Simulation summary

Within RPBE//rev-vdW-DF2, I transfer from adsorbed SiI4 to the Mo/Si-terminated tetragonal MoSi2(110) surface to give SiI3* and I* (remark: not checked against measurements) is found to have a reaction energy (each species adsorbed separately) of -0.85 eV. the reaction Si3H8* → SiH3SiHSiH3* + H* on Si-terminated IrSi(011) (axes b < a < c) precovered with 7.6 Si per nm² (1.57 nm² cell) was studied in rev-vdW-DF2 (remark: not checked against measurements), where its reaction energy (each species adsorbed separately) equals -1.12 eV. Within optB88-vdW//rev-vdW-DF2, the surface dissociation step CH3C(N)NC* + * → CH2C(N)NC* + H* on Al/Ru-terminated RuAl(110) (remark: not checked against measurements) is found to have a reaction energy (each species adsorbed separately) of 0.24 eV. Within r²SCAN+rVV10, the etch step Cl(g) → Cl (on its neighbour Ge), with the surface's Ge-Ge parted (the first reaction of Cl• near the Ge-Ge back bond of (*Ge)GeCl3; once the site has reacted with 2 HCl) on Ge(111) with one H bonded to every outermost Ge atom (1.25 nm² supercell) (remark: not checked against measurements; its electronic state is in doubt; without the halogen atom's spin-orbit coupling) is found to have a reaction energy (from the separated reactants to the product) of -2.03 eV. The reaction Zn-O + CH3OH → Zn-OCH3 + H-O of one molecule with one Zn-O bond in amorphous-phase InGaZnO4 (Zn–O scission at a site chosen as representative, 2.01 Å bond, target Zn bound to 4 O, leaving-group O shared by 2 Zn and 2 In at 107°, 118° and 127° to the cleaved bond) was studied in rev-vdW-DF2 on r²SCAN+rVV10 geometries (remark: the same calculation in r2SCAN+rVV10 missed its lab check on reaction energies; a learned potential made the glass; other bonds change too; the search is unsure in glasses with a metal; the molecule falls apart with no barrier; includes a lasting rearrangement of the glass), where its reaction energy (from the free gas and the empty glass, negative if favourable) equals 2.30 eV. Within r²SCAN+rVV10, the reaction Si-O + NH3 → Si-NH2 + H-O of one molecule with one Si-O bond in amorphous-phase Zn2SiO4 (at one 1.65 Å bond selected for low product energy, attacked Si coordinated by 4 O, leaving O by 1 Si and 2 Zn, its other bonds at 119° and 123° to the breaking bond) (remark: this method missed its lab check on reaction energies; a learned potential made the glass; other bonds change too; the search is unsure in glasses with a metal) is found to have a reaction energy (from the free gas and the empty glass, negative if favourable) of -0.41 eV. The etch step (*Sb)2(*SbF)GaF → the surface without it + GaF(g) (GaF leaving; once the site has reacted with 1 F2) on (110)-oriented GaSb with a clean surface (1.58 nm² supercell) was studied in HSE06-D3(BJ)//r²SCAN+rVV10 (remark: not checked against measurements; it's only for a move to another site), where its reaction energy (to the adsorbed products, before desorption) equals 0.98 eV. Within r²SCAN on r²SCAN+rVV10 geometries, the reaction Al-O + HCl → Al-Cl + H-O of one molecule with one Al-O bond in amorphous-phase LaAlO3 (single typical site, bond length 1.76 Å, target Al coordination: 4 O, leaving O coordination: 2 Al and 1 La, angles to the bond at O: 120°, 134°) (remark: the same calculation in r2SCAN+rVV10 missed its lab check on reaction energies; a learned potential made the glass; other bonds change too; the search is unsure in glasses with a metal; the molecule falls apart with no barrier; the attacked bond doesn't fully break) is found to have a reaction energy (from the free gas and the empty glass, negative if favourable) of 1.11 eV. NiCl2* → NiCl* + Cl* on the Ni/Si-terminated NiSi(010) surface (lattice parameters b < a < c) was studied in optB88-vdW//rev-vdW-DF2 (remark: this method puts whole depositions too far uphill), where its reaction energy (each species adsorbed separately) equals -0.56 eV. Within r²SCAN+rVV10//rev-vdW-DF2, the reaction CH3OH* → CH3* + OH* on Co/Si-terminated CoSi2(110) (remark: not checked against measurements) is found to have a reaction energy (each species adsorbed separately) of -1.49 eV. Within rev-vdW-DF2, the reaction cyclo[CH(SiI)CHCHCHCH]* → (Cp)* + SiI* on Si-terminated Mo5Si3(110) (remark: not checked against measurements; a bond is so stretched that an adsorbate may be little more than its pieces) is found to have a reaction energy (each species adsorbed separately) of 0.41 eV. Within HSE06-D3(BJ)//r²SCAN+rVV10 with a ωB97M-V cluster correction, the etch step (*Si)2SnF2 → the surface without it + SnF2(g) (SnF2 leaving; once the site has reacted with 1 F2; Sn in place of the reacting Si atom) on silicon (100) surface in the 2×1 reconstruction with one fluorine atom at each end of every dimer (cell area 1.18 nm²) (remark: r2SCAN+rVV10 missed its lab check on desorption) is found to have a reaction energy (to the separated products) of 2.21 eV. Within optB88-vdW//rev-vdW-DF2, the reaction Ta(NH3)Cp2* → Ta(NH3)(Cp)* + (Cp)* on N-terminated ε-TaN(10-11) (remark: this method puts whole depositions too far uphill) is found to have a reaction energy (each species adsorbed separately) of -0.77 eV. Within r²SCAN on r²SCAN+rVV10 geometries, the reaction Sn-O + CH3OH → Sn-OCH3 + H-O of one molecule with one Sn-O bond in amorphous-phase SnO2 (for one 1.92 Å Sn–O bond chosen for its low-energy transition state, attacked Sn coordinated by 6 O, leaving O by 2 Sn, Sn–O–Sn angle 140°) (remark: the same calculation in r2SCAN+rVV10 missed its lab check on reaction energies; a learned potential made the glass; other bonds change too; the search is unsure in glasses with a metal; the attacked bond doesn't fully break) is found to have a reaction energy (from the free gas and the empty glass, negative if favourable) of 1.10 eV. Within r²SCAN+rVV10//rev-vdW-DF2, CH2C* dissociation into CH2* and C* on the Al-terminated NiAl(100) surface (remark: not checked against measurements) is found to have a reaction energy (each species adsorbed separately) of -0.91 eV. SiI3CH3* → CH3* + SiI3* on the Si/Ti-terminated C54-TiSi2(131) surface, indexed with a < b < c was studied in optB88-vdW//rev-vdW-DF2 (remark: not checked against measurements; an adsorbate has partly split), where its reaction energy (each species adsorbed separately) equals -0.09 eV.